## Zn2SiO4 (Fd-3m)
SevenNet-l3i5 (machine-learned potential) results
energy relative to the Pbam structure: -52.94 meV/atom

## Ta2O5 (Cmmm, no. 65)
PBEsol results
energy relative to the Pbam structure: -94.44 meV/atom